Calculated properties

Within DFT-PBE, GaInZn₃O₆ in R3m (+1.5% uniaxial strain along [0001]) is found to have a theoretical lowest direct bandgap of 0.894 eV.
A two-dimensional crystal of NbBiSn₂O₆ (+3.2% biaxial strain in its plane) was studied in DFT-r2SCAN, where its theoretical lowest direct bandgap equals 3.071 eV.
GeHfO₄ in P-42₁m was studied in PBE0@PBE, where its theoretical lowest direct bandgap equals 5.109 eV.
Within mBJ, lithium zinc phosphide in F-43m (+1% biaxial strain in the (001) plane) is found to have a theoretical lowest direct bandgap of 2.467 eV.
Within PW91, 4H-zinc sulphide (started as P63mc (form 2)) is found to have a theoretical lowest direct bandgap of 2.244 eV. As measured, ZnS (P63mc) has a band gap of 3.85 eV (4H).
Within GW (G0W0@PBE), tin in Fd-3m (at 8 GPa) is found to have a theoretical lowest direct bandgap of 0.758 eV. Experimentally, Sn (α (gray tin), Fd-3m) at ambient pressure has a band gap of 0.0 eV (zero-gap).
TiLi₄S₄ in I-42m was studied in DFT-PBEsol, where its theoretical lowest direct bandgap equals 2.777 eV.
SnAl2GeO6 in R3 was studied in PBE0@PBE, where its theoretical lowest direct bandgap equals 3.759 eV.
A two-dimensional crystal of BiSbSeTe₂ (+4% biaxial strain in its plane) was studied in HSEsol, where its theoretical lowest direct bandgap equals 1.237 eV.
Within GW (G0W0@PBE), C40 chromium disilicide in P6₂22 is found to have a theoretical lowest direct bandgap of 0.700 eV. Experiment gives CrSi2 (P6222) a smallest direct gap of 0.67 eV (optical absorption).
Within DFT-PBEsol, chalcopyrite beryllium silicon nitride (+0.8% uniaxial strain along [001]) is found to have a theoretical lowest direct bandgap of 3.467 eV.
A two-dimensional crystal of SnZrS₄ was studied in HSE03, where its theoretical lowest direct bandgap equals 1.520 eV.
Within LDA (VWN), AuCu3O2 in R-3m is found to have a theoretical lowest direct bandgap of 0.490 eV.
Within DFT-PBE, CdZnS2 in P-4m2 (on the lattice of CdZnSe2) is found to have a theoretical lowest direct bandgap of 0.884 eV.
Within DFT-PBEsol, TiGeSi₂N₄O₂ in P1 is found to have a theoretical lowest direct bandgap of 2.803 eV.
Within DFT-PBEsol, Ca₂K₃SbO₆ in Fddd (+2.25% shear strain between [001] and [010]) is found to have a theoretical lowest direct bandgap of 2.908 eV.
Within HSE06@PBE, AlB₃N₄ in Pmm2 (at 0.5 GPa) is found to have a theoretical lowest direct bandgap of 4.195 eV.
Within DFT-PBEsol, Hf₂BiKO₆ in Pmm2 is found to have a theoretical lowest direct bandgap of 3.426 eV.
SiGe in P3m1 (+0.5% uniaxial strain along [1-100]) was studied in DFT-PBE, where its theoretical lowest direct bandgap equals 0.475 eV.
A two-dimensional crystal of stannous sulfate was studied in DFT-PBEsol, where its theoretical lowest direct bandgap equals 4.448 eV.
Within HSE06@PBE, sodium lutetium sulfide in R-3m (+3.6% shear strain between [1-100] and [11-20]) is found to have a theoretical lowest direct bandgap of 4.282 eV.
Within DFT-PBEsol, GaScYN₃ in I4mm is found to have a theoretical lowest direct bandgap of 0.616 eV.
lead metagermanate in R32 was studied in PBE+D3, where its theoretical lowest direct bandgap equals 0.989 eV.
Within GW (G0W0@PBE), In₂PAs in P3m1 (-0.5% uniaxial strain along [0001]) is found to have a theoretical lowest direct bandgap of 0.622 eV.
Within HSE06@PBE, AlGaIn₂O₆ in P-6m2 (+0.75% uniaxial strain along [0001]) is found to have a theoretical lowest direct bandgap of 3.733 eV.
CuPt-ordered Ga₂PAs (+0.75% biaxial strain in the (0001) plane) was studied in HSE06@PBE, where its theoretical lowest direct bandgap equals 1.387 eV. Experimentally, GaP0.5As0.5 (alloy, F-43m) has a smallest direct gap of 2.04 eV (polycrystal, 1e+17 carriers per cm³, 300 K, electroreflectance).
Within DFT-PBEsol, wurtzite magnesium sulfide is found to have a theoretical lowest direct bandgap of 3.316 eV.
Within DFT-HSE06, SnAl₂SrO₆ in R32 is found to have a theoretical lowest direct bandgap of 2.154 eV.
A two-dimensional crystal of BiSbTe₃ (+1.5% biaxial strain in its plane) was studied in DFT-PBEsol, where its theoretical lowest direct bandgap equals 0.979 eV.
A two-dimensional crystal of GaIn₅Se₆ (+3% biaxial strain in its plane) was studied in r2SCAN+rVV10, where its theoretical lowest direct bandgap equals 1.660 eV.
Within HSE06@PBE, rhombohedral lithium niobate in R3c (-1% uniaxial strain along [1-100]) is found to have a theoretical lowest direct bandgap of 5.552 eV. Experiment gives unstrained LiNbO3 (R3c) a smallest direct gap of 4.0 eV (single crystal, 298 K, direct transition).
Within HSE06+SOC, Al2AsSb in P3m1 (+2% uniaxial strain along [0001]) is found to have a theoretical lowest direct bandgap of 0.696 eV.